## Ru(PF$_2$)$_2$(PF$_3$)$_2$(ads) → Ru(PF$_2$)$_2$(PF$_3$)(ads) + PF$_3$(ads) on Ru(0001)
rev-vdW-DF2 results
breaking Ru-P bond distance at the TS: 2.90 angstrom
TS imaginary mode frequency with a frozen slab (absolute value): 94 1/cm
net atomic Bader charges summed over the adsorbate in the transition state: -0.44 e
zero-point energy correction to the forward activation energy: -0.03 eV

## reaction RuH(PF$_3$)$_3$* → RuH(PF$_3$)$_2$* + PF$_3$* on Ru/Si-terminated CsCl-type RuSi(110)
rev-vdW-DF2 results
breaking Ru-P bond distance at the TS: 2.47 angstrom
TS imaginary mode frequency with a frozen slab (absolute value): 56 1/cm
net atomic Bader charges summed over the adsorbate in the transition state: -0.49 e
zero-point energy correction to the forward activation energy: -0.01 eV